Calculated properties

initially bare NiAl(110), after adsorbing 8.7 N per nm², removal of one surface atom as Ni(g), 0.92 nm² cell by RPBE//r²SCAN+rVV10 (remark: not checked against measurements; a rebuilt layer, which a real surface needn't reach; an upper bound; r2SCAN+rVV10's magnetism here may be an artefact; this coverage is unstable against its neighbours, or a lower structure was missed) → removal energy (at the easiest site found, with any ligands taken from the surface) 4.09 eV